Calculated properties

compound & case & functional & remark & result \\
\hline
amorphous HfO₂ with 6.7 OH/nm² & reaction C6H15Si* + H2O → C6H16OSi + H* at a full inhibitor layer of butyl(dimethylamino)dimethylsilane (bound by SiMe2(nBu)(NMe2) + H* → SiC6H15* + C2H7N; 2.5 per nm²), 1.19 nm² cell, gas at 10 Pa & transition-state theory on rev-vdW-DF2//r2SCAN+rVV10 & r2SCAN+rVV10 missed its lab check on layers' densities and losses; one patch of a glass that a learned potential made; the saddle may be that of another motion; with estimated vibrations & log10(k/s⁻¹) from the adsorbed state at 250 °C 2.1 \\
amorphous SiO₂ with 4.1 OH/nm² & reaction Mo(CO)6 → Mo(CO)5* + CO at a full inhibitor layer of octylphosphonic acid (bound by OctPO3H2 + OH* → PC8H18O3* + H2O; 4.1 per nm²), less one molecule per cell,, 1.45 nm² cell, gas at 10 Pa & transition-state theory on optB88-vdW//r2SCAN+rVV10 & not checked against measurements; an unconfirmed saddle; one patch of a glass that a learned potential made; the reference layer relaxed to a lower form; the separated products may be too high; the slab has a lower form; with estimated vibrations & log10 of the net rate per site in s⁻¹ at 150 °C, for this reaction in the absence of competing ones -16.3; log10 of the net rate per site in s⁻¹ at 250 °C, for this reaction in the absence of competing ones -13.3; log10 of the net rate per site in s⁻¹ at 350 °C, for this reaction in the absence of competing ones -11.2 \\
bare TiN(100) & reaction Mo(CO)6 → Mo(CO)5* + CO* at a full inhibitor layer of 1,3-dimethylimidazol-2-ylidene (bound by IMe → C5H7N2* + ½ H2; 3.4 per nm²), 1.78 nm² cell & rev-vdW-DF2//r2SCAN+rVV10 & not checked against measurements; an unconfirmed saddle; its electronic state is in doubt & transition-state energy referenced to the reactants at infinite separation -0.01 eV; ΔE‡ shift of the TS level by the inhibitor (inhibited − uninhibited, best site on each) 0.57 eV \\
clean (110) surface of tungsten & tricarbonyl(cycloheptatriene)molybdenum adsorbed on a full inhibitor layer of ethanol (bound by EtOH → C2H5O* + ½ H2; 6.7 per nm²), 1.48 nm² cell & optB88-vdW//r2SCAN+rVV10 & not checked against measurements & adsorption energy for molecular (undissociated) adsorption, negative if favorable -0.74 eV \\